Calculated properties

compound, space group, system, theory, volume [A^3/atom]
La2Mn3Ir3Ge4, P2/m, +1.5% biaxial strain in the (001) plane, DFT (PBEsol), 17.1